the reaction RhCp(CO)2* → Rh(cyclo[CCHCHCHCH])(CO)2* + H* on Rh(111) precovered with 5.1 H per nm², 1.57 nm² cell
functional: harmonic transition-state theory on r²SCAN+rVV10//rev-vdW-DF2
remark: the same calculation in rev-vdW-DF2 missed its lab check on clean surfaces' barriers; the slab's lower magnetic state isn't used; may be too fast, as any rise to the separated fragments isn't counted
log10 kf(200 °C) in s⁻¹: 8.8
log10 kf(300 °C) in s⁻¹: 9.4
log10 kf(400 °C) in s⁻¹: 9.8
log10 of the reactive sticking probability at 300 °C, assuming no blocking by the layer: 0.0

N on O's site in amorphous InGaZnO4 (cooled at 270 K/ps), at an O site originally bonded to Zn at 1.87 Å, Zn at 1.98 Å, In at 2.08 Å, In at 2.22 Å
functional: HSE06 (relaxed in HSE06)
remark: a learned potential made the glass; not checked against measurements, and a related check on crystals missed; the RPA puts such levels lower in energy; one site in one model; includes a lasting rearrangement of the glass
(+/-) CTL below the CBM: 0.72 eV